crystal	symmetry	case	functional	result
KCrSnS4	Pm	(11-1) surface	r2SCAN	specific surface energy 0.5 J/m^2
Co₃Ga₂Ti	P3̄m1	-	r2SCAN	volume 12 Å^3/atom
K₃O₈V₃	P3̄m1	-	HSE06, on the structure from r²SCAN+U, of the electrons alone, at long wavelengths	index of refraction 1.892; birefringence δ 0.075
Sc3HfO	Pm-3m	-	PBEsol	shear modulus 36 GPa; E-modulus 97 GPa